CH3CH2OH* → CH2CH2OH* + H* on Cp-precovered Mo(110) (2.3 Cp/nm²) (1.75 nm² cell) was studied in optB88-vdW//rev-vdW-DF2 (remark: the same calculation in rev-vdW-DF2 missed its lab check on clean surfaces' barriers; the clean surface's cell may differ in width), where its ΔE_TS relative to the clean surface (gas-phase reference for both) equals 0.27 eV.